Computed values

r2SCAN+rVV10 on r2SCAN geometries run on clean Si(100)-p(2×2) with buckled dimers, one impact of a neutral 50 eV Ar atom, incident along the normal, on a line that passes 1.79 Å from Si at the top and 0.84 Å from Si 1.4 Å below the top, slab at 0 K (remark: not checked against measurements; not converged with the k-mesh; one trajectory, not a mean) finished: lasting change in total energy on going from the undisturbed target and free incident particle to the relaxed target plus any departed particles at rest = 11.56 eV